Calculated properties

Calculations on Sn on Si's site next to interstitial Ni in diamond cubic Si (Fd-3m) (charge +1, spin 1/2, about Cs symmetry, nucleus: Ni with 5 Si at 2.26 to 2.38 Å and 1 Sn at 2.52 Å, part of the defect and with the most spin) with DD-PBE0 on HSE06 geometries (remark: sensitive to the k-mesh) yield an atomic spin population (Voronoi partitioning) of 0.167 electrons. With DFT (r2SCAN), we obtain for an interstitial Pd atom in Zn4SeS3 (P-43m, #215) (chemically ordered alloy) (remark: the spin is unsure; a lower state may be missing) a number of unpaired electrons in the +1 charge state of 1, a number of unpaired electrons in the 0 charge state of 0.0 and a μ_Pd in the PAW sphere at defect charge state q = +1 of 0.54 μ_B. With RPBE//rev-vdW-DF2, we obtain for HCOOH* + O* → HCOO* + OH* on Ru(0001) (5.9 O/nm² precoverage) (cell cross-section 1.02 nm^2) (remark: not checked against measurements) a reaction energy at infinite separation of the adsorbed species of -0.19 eV. With r2SCAN on HSE06 geometries, we obtain for a pair made of Y on the Hf site and an interstitial Cu atom in monoclinic hafnia (charge +1, spin 1/2, about C1 symmetry, nucleus: Hf with 7 O at 2.05 to 2.23 Å and 1 Cu at 2.55 Å, 2.55 Å from the atom with the most spin) an atomic spin population (Voronoi partitioning) of -0.006 electrons. Calculations on an In atom (bonded to 6 O; 3.71 Å from the defect) at an O vacancy with one H 2.3 Å away (charge -1; as H on metal; the missing O was bonded to 3 In and 1 Ga; the metals nearest to the vacant site are Ga at 1.8 Å, In at 2.1 Å, In at 2.3 Å, In at 2.7 Å and Zn at 3.0 Å) in amorphous indium gallium zinc oxide with an atomic ratio of In:Ga:Zn = 3:1:2 with DFT (r2SCAN) (remark: such values missed their lab check, which had only other elements; a learned potential made the glass; the structure isn't a minimum in HSE06; it may ionize in a larger cell; metals trap two of the electrons, and in HSE06 such forms are almost never as stable as charge +1) yield a QCC C_Q for In-115 of 158 MHz and an asymmetry parameter η of the electric field gradient tensor of 0.39. Calculations on the etch step (*N)2(*NH)Si(OH) + H2O(g) → (*N)(*NH)Si(OH)2 + *NH (H2O breaking the Si-N back bond (to *N), with a neighbouring group of the surface as the proton's relay) on amorphous Si3N4 functionalized with NH2 (4.3/nm²) and NH (4.3/nm²) (1.16 nm² slab cell, reaction at the Si with starting bonds of 1.64 Å to O and 1.71, 1.79 and 1.86 Å to N, of which the 1.86 Å one is cleaved) with r2SCAN+rVV10 (remark: one patch of a glass that a learned potential made; one site of one small amorphous model; the surface is metastable, as it has a lower form) yield an E_HOMO − E_vac of the slab before reaction of -4.70 eV and a slab LUMO energy vs. vacuum before the reaction step of -0.88 eV. With optB88-vdW//rev-vdW-DF2, we obtain for C2H5_ad on the molybdenum (110) facet already bearing Cp ligands at a surface density of 2.3 nm⁻² (cell cross-section 1.75 nm^2) (remark: the same calculation in rev-vdW-DF2 missed its lab check on clean surfaces; the clean surface's cell may differ in width) an adsorption energy penalty vs. the clean surface (positive = weaker binding) of 0.08 eV. With rev-vdW-DF2, we obtain for an ordered monolayer of the phosphonic acid C11H23O3P (R-PO(OH)2 → RPO3H* + ½ H2, R = undec-10-enyl) on bare Ta(110) (remark: this kind of calculation missed its lab check) a molecular areal density of lowest energy per molecule (candidates 3.72, 4.35 and 5.21) of 3.72 molecules/nm². With HISS, we obtain for a Se vacancy with added 2 H near the interface of amorphous Al2O3 on monolayer WSe2 (1.6 Å into the monolayer WSe2 from interface 1) (remark: one site in one model; one charge is only metastable; includes a wider rearrangement of the stack; the same calculation in HSE06 missed its lab check) a (-2/-3) charge transition level above the VBM of monolayer WSe2 of 2.16 eV. With ωB97X-D3(BJ), we obtain for the transition state of the gas-phase oxidative addition Cu(acac) + SiH2Cl2 → CuH(SiHCl2)(acac) (triplet path; acac: acetylacetonate) a r_Si–H (breaking bond) of 1.52 Å, a breaking-bond Si-H MBO of 0.80, a Cu-Si distance (forming bond) of 2.48 Å, a Mayer bond index for the forming Cu-Si bond of 0.70, a Cu-H distance (forming bond) of 2.62 Å and a Mayer bond index for the forming Cu-H bond of 0.08. With r2SCAN+rVV10, we obtain for a ferroelectric Pca2_1 Hf0.5Zr0.5O2(001) film sandwiched between Nb(110) electrodes under short-circuit conditions (single-domain ordered-alloy slab with 8 cation planes, bcc niobium strained to fit it, atomically abrupt interfaces, polarization measured from the cubic fluorite structure) (remark: the same calculation in HSE06 missed its lab check) a φBn at the interface where P points from the film into the electrode of 1.01 eV. With optB88-vdW//rev-vdW-DF2, we obtain for PH3/MoSi2(10-11) (hexagonal phase, Si termination) (remark: the same calculation in rev-vdW-DF2 missed its lab check on binding energies) a G_ads (harmonic), 10 Pa, 200 °C of 0.31 eV, a G_ads (harmonic), 10 Pa, 300 °C of 0.55 eV and a G_ads (harmonic), 10 Pa, 400 °C of 0.79 eV. With r2SCAN+rVV10//rev-vdW-DF2, we obtain for AlI2* + CuCl* → AlClI2* + Cu* over the Al/Cu-terminated (101) face of theta-CuAl2 (remark: this method puts whole depositions too far uphill) a reaction energy at infinite separation of the adsorbed species of -0.28 eV. Calculations on a pair made of Mg on the B site and an interstitial H atom in h-boron nitride (at the measured lattice, charge +1, C1 but nearly Cs symmetry, atom: the defect's H, with 1 N and 1 Mg as neighbours) with DFT (r2SCAN) yield an Einstein wavenumber ν̃_E in the stiffest direction with the remaining atoms held fixed of 3321 cm-1, a ν̃_E (intermediate-stiffness axis, all other atoms fixed) of 1190 cm-1 and an Einstein wavenumber along the softest principal axis (all other atoms fixed) of 938 cm-1. Calculations on the gas-phase reaction IrI4 → IrI3 + I with a collision-limit estimate on CCSD(T)//PBE0-D3(BJ) (remark: not checked against measurements; a ground state's spin is unsure; the program warned about an electronic state) yield an upper bound on log10(k∞/s⁻¹) at 200 °C of -0.9, an upper bound on log10(k∞/s⁻¹) at 300 °C of 2.2 and an upper bound on log10(k∞/s⁻¹) at 400 °C of 4.4. With DD-PBE0 on HSE06 geometries, we obtain for a pair made of Cd on the Ga site and Zn on the Ga site in GaN (gallium(III) nitride) (charge -1, spin 1/2, about C1 symmetry, nucleus: Cd with 4 N at 2.15 to 2.22 Å, part of the defect, 2.22 Å from the atom with the most spin) an atomic spin population (Voronoi partitioning) of 0.041 electrons. Calculations on Cl added to a Si dangling bond backed by two C and one N, near the interface between nitrided SiO2 and the (11-20) face of 4H-SiC (depth 0.7 Å in 4H-SiC, interface 1) with DFT (r2SCAN) (remark: one site in one model; shallow levels aren't counted; a lower structure may be missing; includes a wider rearrangement of the stack) yield a stable charge state q for all Fermi levels in the 4H-SiC gap of 0.00 e. Calculations on a W atom (bonded to 10 W at 2.65 to 3.15 Å and 1 Hf at 3.15 Å; 3.8 Å from the defect's centre; in the electrode's outer plane) at N on O's site (1.5 Å outside the electrode's outer plane) in a stack of monoclinic HfO2(010) between W(110) electrodes with r2SCAN ΔSCF (remark: atoms' shifts narrowly missed their lab check; one small model of the interface; atoms move off their sites) yield a ΔBE (W 4f, same atom, with defect minus without) of -0.51 eV. With PBE0-D3(BJ)//ωB97X-D3(BJ), we obtain for the gas-phase dissociative ionization e⁻ + GaMe2(SMe) → GaMe2 + SMe⁺ (rearranged) + 2 e⁻ (remark: not checked against measurements) a minimum energy thermochemically required for the reaction at 0 K of 11.52 eV. Calculations on Al on Si's site next to F on C's site in 4H-SiC (P63mc) (4H polytype, charge +1, spin 1/2, on the hexagonal site of Si and the quasi-cubic site of C, about Cs symmetry, nucleus: Si with 4 C at 1.87 to 1.91 Å, 2.89 Å from the atom with the most spin, mean of 2 alike) with DD-PBE0 on HSE06 geometries (remark: this charge is never the stable one; the isotropic part lacks core polarization) yield a Si-29 contact hyperfine constant of -26.6 MHz and an anisotropic HF interaction constant b for ²⁹Si (defined by A∥ = a + 2b) of -1.16 MHz. Calculations on diffusion of the pair of substitutional Cu and a vacancy on Al sites along the Σ5 (310)[001] symmetric tilt grain boundary in CsCl-type RhAl with DFT (PBEsol) (remark: not checked against measurements) yield an energy barrier to migration along [001] of 1.33 eV, an energy barrier to migration along [1-30] of 4.62 eV, a minimum migration barrier over directions, relative to the bulk value of -1.18 eV and a migration barrier in the easiest direction minus the bulk's, plus the segregation energy of -1.55 eV. With HSE06 + transition-state theory with a kT/h prefactor, we obtain for V_N defect in the interface region of HfO2 on GaN(0001) (4.1 Å into the GaN from interface 1, the Ga face, (0001), of GaN against HfO2, total charge +2, reaction: H in the N vacancy → the vacancy + H on a nearby anion) (remark: one path at one site in one model; not checked against measurements) a lg(kf/s⁻¹), ZPE-corrected, at 125 °C of -16.8, a lg(kf/s⁻¹), ZPE-corrected, at 400 °C of -4.4, a base-10 logarithm of the reverse rate constant (s⁻¹) including zero-point energy at 125 °C of -1.5 and a base-10 logarithm of the reverse rate constant (s⁻¹) including zero-point energy at 400 °C of 4.6. Calculations on Nb on Sc's site in ScAl7N8 (Cm) (an ordered alloy) with DD-RSH-CAM yield a zero-phonon line for hole capture in charge state +1 of 3.51 eV, an E_rel (h⁺ capture at q = +1) of 0.83 eV, a mean phonon energy Eph for capture of a hole by the +1 charge state of 89 meV, a Huang–Rhys factor S (lower bound, hole capture, q = +1) of 9.3, a classical hole capture barrier from the configuration coordinate diagram (initial charge +1) of 2.15 eV and a vertical emission energy for radiative hole capture by the +1 state of 2.68 eV. With RPBE, we obtain for NaCl (table salt) (Fm-3m, #225) (under uniaxial tension along [100], all other stress components relaxed) (remark: not checked against measurements; in r2SCAN an instability sets in before the peak) an engineering strain at the peak of the tensile stress–strain curve of 14.4 %. Calculations on the reaction CH3CHCH3* → CH3CHCH2* + H* on N/Ti-terminated TiN(100) with harmonic transition-state theory on rev-vdW-DF2 (remark: this method missed its lab check on barriers) yield a log10(k1/s⁻¹), forward step, T = 200 °C of 1.7, a log10(k1/s⁻¹), forward step, T = 300 °C of 3.7, a log10(k1/s⁻¹), forward step, T = 400 °C of 5.2 and a log10 of the reverse rate constant in s⁻¹ at 300 °C, per site at unit coverages of 8.4. Calculations on Sc on Al's site in zinc-blende AlAs (F-43m) (in its lowest form at each charge) with hybrid DFT (HSE06) (remark: not checked against measurements) yield a change in defect formation energy at -1.5% volumetric strain under hydrostatic deformation, charge state 0 of 78 meV, a change in defect formation energy at +1.5% volumetric strain under hydrostatic deformation, charge state 0 of -76 meV, an E_form(ε_biax = -2%) − E_form(ε_biax = 0), (001) plane, q = 0 of 94 meV, an E_form(ε_biax = +2%) − E_form(ε_biax = 0), (001) plane, q = 0 of -119 meV, a formation energy relative to the unstrained crystal at -1% strain under [110] uniaxial stress, defect charge 0 of 24 meV and a formation energy relative to the unstrained crystal at +1% strain under [110] uniaxial stress, defect charge 0 of -28 meV. Calculations on an O atom (bonded to 1 In and 2 Ga; to 2 In and 2 Ga without the defect; 3.65 Å from the defect) at an O vacancy holding two H (charge +2; as one H on metal and a hydroxyl; the missing O was bonded to 3 In and 1 Ga; nearest metals Ga at 2.0 Å, In at 2.1 Å, In at 2.2 Å, In at 2.4 Å and In at 3.6 Å) in amorphous In-Ga oxide (In:Ga = 3:1) with LAK on r2SCAN geometries (remark: such values missed their lab check; a learned potential made the glass; the sign means little, as η is near 1) yield a nuclear quadrupole coupling constant C_Q of ¹⁷O of 4.09 MHz. With DFT (r2SCAN), we obtain for an O atom (neighbours Zn at 1.98 Å (which has 5 O), In at 2.13 Å (6 O), In at 2.20 Å (4 O), In at 2.23 Å (6 O); 3.9 Å from the defect) at an O vacancy holding one H (charge -1; as H on metal; the missing O was bonded to 4 In; nearest metals In at 1.8 Å, In at 1.9 Å, In at 2.1 Å, In at 2.8 Å and Ga at 3.7 Å) in amorphous indium gallium zinc oxide with an atomic ratio of In:Ga:Zn = 5:1:3 (remark: not checked against measurements; a learned potential made the glass; it may ionize in a larger cell; metals trap two of the electrons, and in HSE06 such forms are almost never as stable as charge +1; without the cell's charged background, about 0.2 eV higher per unit of positive charge; with the core hole its sign may differ) an initial-state ΔBE(O 1s) vs. the O mean in the defect-free film of -0.30 eV and an initial-state O 1s core-level binding energy shift relative to the same atom in the defect-free structure of 0.76 eV. Calculations on the reaction CoCl2(PMe3)* + PMe3(g) → CoCl2(PMe3)2* at a top Co atom (originally bonded to 5 O) on adsorbate-free CoO(100) (1.42 nm^2 surface supercell) with r2SCAN+rVV10 (remark: not checked against measurements; includes a rearrangement of the surface) yield a reaction energy of ligand uptake of -0.75 eV. Calculations on a Zn atom (bonded to 5 O; to 4 O without the defect; 2.83 Å from the defect) at an O vacancy (charge +2; the missing O was bonded to 1 Ga and 2 Zn; nearest metals Zn at 1.9 Å, Ga at 2.4 Å, Zn at 2.4 Å, Ga at 2.7 Å and Zn at 2.8 Å) in amorphous Ga-Zn oxide (Ga:Zn = 1:1) with DFT (r2SCAN) (remark: such values missed their lab check; a learned potential made the glass; the sign means little, as η is near 1) yield a zinc-67 quadrupolar coupling C_Q of -12.1 MHz and an asymmetry parameter η of the electric field gradient tensor of 0.94. With HSE06 on r2SCAN geometries, we obtain for an O atom (bonded to 1 In and 2 Ga; 2.88 Å from the defect) at an O vacancy holding one H (charge -1; as H on metal; the missing O was bonded to 1 In and 3 Ga; nearest metals Ga at 1.8 Å, Ga at 2.0 Å, In at 2.5 Å, Ga at 2.5 Å and Ga at 3.1 Å) in amorphous indium gallium zinc oxide with an atomic ratio of In:Ga:Zn = 1:4:1 (remark: such values missed their lab check; a learned potential made the glass; metals trap two of the electrons, and in HSE06 such forms are almost never as stable as charge +1) a nuclear quadrupole coupling constant C_Q of ¹⁷O of 6.44 MHz. Calculations on an ordered alloy with Sb substituting for 1 of 8 N atoms in AlN (aluminum nitride) (P63mc, #186) (wurtzite, charge-neutral Al8N7Sb supercell, space group P3m1, (10-10)[-12-10] shear, other stress components relaxed) with RPBE yield a true shear stress at a shear strain of 17.5% of 8.33 GPa and a true shear stress at a shear strain of 19.2% of 8.21 GPa.